According to r2SCAN, Co3Ti (R-3m) has a distance between nearest cobalt atoms of 2.44 Å and a first-neighbor distance r(Ti–Co) of 2.53 Å.
At the r2SCAN level, Al2IrTi8 (Immm) shows an electronic density of states at the Fermi level N(EF) of 0.77 per eV per atom.
According to r2SCAN, Ge3PtSc3 (C2/m) has a Re(ε) at 633 nm of 4.6 and an absorptive part ε2 of the complex permittivity for 633 nm light of 15.
According to r2SCAN, Rh12Si5 (I4/m) has a worst-axis ρ0λ of 24.0 ×10⁻¹⁶ Ω m².
At the r2SCAN level, Cr3Hf2Si4 (P2_1/c) shows an electronic density of states at the Fermi level N(EF) of 0.31 per eV per atom.
According to r²SCAN+rVV10, C14H19NO4 (P-1) has a hole mass 6° off the c-axis of 5.7 m₀, a hole mass mh at 25° off the b-axis of 12 m₀ and a hole effective mass at 23° from the a* axis of 42 m₀.
According to r²SCAN+U, K4MnMo3O12 (P-1) has a maximum sphere-projected spin moment of 4.10 μB.
At the r2SCAN level, pašavaite (Pb2Pd3Te2) shows a N_4d(EF) of Pd in states/(eV·Pd atom) of 0.16, a N_6s(EF) of Pb in states/(eV·Pb atom) of 0.019, a N_6p(EF) of Pb in states/(eV·Pb atom) of 0.21, a N_5s(EF) of Te in states/(eV·Te atom) of 0.006 and a N_5p(EF) of Te in states/(eV·Te atom) of 0.26.